At the DFT (r2SCAN) level, interstitial B in TiSi2 [Fddd] (most stable site, B next to 4 Si and 2 Ti) shows a net Bader charge of boron of -2.17 e and a V_Bader(B) of 13.3 Å^3. According to DFT (r2SCAN), monoclinic (P21/c) ZrO2 with Sm on 6.25% of the cation sites and compensating vacancies on 1.56% of the O sites (stress-free, one quasi-random Zr30Sm2O63 cell) has a direction-averaged clamped-strain static permittivity of 20.0, a lowest principal static dielectric constant at constant strain of 17.0, an intermediate principal value of the clamped static dielectric tensor of 20.6 and a highest principal static relative permittivity at constant strain of 22.5. At the RPBE-D3//r²SCAN+rVV10 level, SO2 adsorbed at the bare (-111) face of monoclinic HfO2 (non-dissociative adsorption, θ = 0.76 nm⁻²) (remark: not checked against measurements) shows an adsorption energy, defined as E(adsorbate/surface) − E(surface) − E(free adsorbate) of -1.53 eV. At the ωB97M-V//ωB97X-D3(BJ) level, gaseous CoH(CO)3 (name: tricarbonylhydridocobalt) (remark: not checked against measurements; the double hybrid and the other functionals disagree) shows an electron affinity (adiabatic) of 1.56 eV and a vertical detachment energy (VDE) of the anion of 2.25 eV. At the rev-vdW-DF2 level, RhHF5(ads) → RhF5(ads) + H(ads) on the Rh(111) surface shows a Rh-H bond length in the transition state (breaking bond) of 2.28 Å, a magnitude of the imaginary frequency at the transition state in the rigid-slab approximation of 370 cm-1, a q_Bader(ads) at the TS of -1.41 e and a zero-point energy contribution to the forward activation barrier of -0.02 eV. According to DFT (r2SCAN), polar orthorhombic (Pca21) HfO2 with Mn on 3.12% of the cation sites and compensating vacancies on 1.56% of the O sites (zero stress, one Hf31MnO63 special quasirandom structure (SQS)) (remark: not checked against measurements) has an orientationally averaged ε∞ of 4.69. At the ωB97M-V/SMD//B3LYP-D4 with no outer waters level, the aqueous conversion of [WO2(OH)2(H2O)2] (distorted octahedral, singlet) to [WO2(OH)2(H2O)] (trigonal bipyramidal, singlet) (balanced by liquid water) (remark: not checked against measurements) shows a standard Gibbs free energy change at 25 °C of 1.0 kJ mol⁻¹. According to rev-vdW-DF2, Al(C2H5)3* + RuCl2(CO)3* -> Al(C2H5)3Cl* + RuCl(CO)3* on Al-terminated RuAl (100) (remark: this method puts whole depositions too far uphill; a pose with a barely broken bond is lower) has a reaction energy at infinite separation of the adsorbed species of -0.43 eV. At the PBEsol ΔSCF on r²SCAN geometries level, an added O atom (bonded to 6 W at 1.95 to 2.63 Å; 3.3 Å into the electrode from the electrode's outer plane) at interstitial O (3.3 Å into the electrode from the electrode's outer plane) in a stack of W(110)/a-Al2O3/W(110) stack with 6.2 extra O atoms per nm² (remark: atoms' shifts narrowly missed their lab check; one small model of the interface; the stack has a lower, rebuilt form; the shift's zero is unsure by a few tenths of an eV; includes this model's interface dipole) shows an O 1s XPS peak shift toward higher binding energy relative to the mean line of defect-free a-Al2O3 at 3–5.5 Å from the metal of 0.29 eV, an initial-state contribution to the O 1s core-level shift relative to the average line 3 to 5.5 Å from the metal in defect-free amorphous Al2O3 of 2.12 eV and a final-state contribution to the O 1s core-level shift relative to the average line 3 to 5.5 Å from the metal in defect-free amorphous Al2O3 of -1.83 eV. According to DFT (r2SCAN), an O atom (bonded to 2 In and 1 Ga; 3.81 Å from the defect) at an O vacancy holding one H (charge +1; as H on metal; the missing O was bonded to 1 In and 2 Ga; nearest metals Ga at 1.9 Å, Ga at 1.9 Å, In at 2.7 Å, Zn at 3.4 Å and In at 3.5 Å) in amorphous indium gallium zinc oxide with an atomic ratio of In:Ga:Zn = 1:3:2 (remark: not checked against measurements; a learned potential made the glass; without the cell's charged background, about 0.2 eV higher per unit of positive charge; with the core hole its sign may differ) has an initial-state O 1s core-level binding energy shift relative to the O average in the defect-free film of -0.08 eV and an initial-state chemical shift of the O 1s XPS binding energy from the same atom's defect-free value of 0.06 eV. According to PBE0-D3(BJ)//ωB97X-D3(BJ), the bimolecular gas-phase exchange Pt(CH3)2(CO)2 + AlCl3 → Pt(CH3)Cl(CO)2 + Al(CH3)Cl2 (remark: not checked against measurements; the saddle lies below the separated products) has an enthalpy barrier at 298 K with respect to the free reactants on the singlet potential energy surface of 0.7 kJ mol⁻¹. At the r²SCAN ΔSCF level, an O atom (neighbours Zn at 1.93 Å (which has 4 O), Zn at 1.99 Å (4 O), In at 2.10 Å (6 O), In at 2.24 Å (6 O)) in amorphous In-Zn-O with In:Zn = 1:1 (undefected host, quenched structure no. 4) (remark: not checked against measurements; a learned potential made the glass) shows a core-electron binding energy shift ΔCEBE of O 1s from the O mean in the defect-free film of 0.47 eV.